First-principles data

PBEsol gives intermetallic Zr4IrZn3 (Pmmm) a mean density of states in a window of roughly ±0.2 eV centred on EF of 0.628 states/eV per atom.
TM gives BiSb3S3Te3 (Imm2) (at 2 GPa) a mean density of states in a window of roughly ±0.2 eV centred on EF of 0.519 states/eV per atom.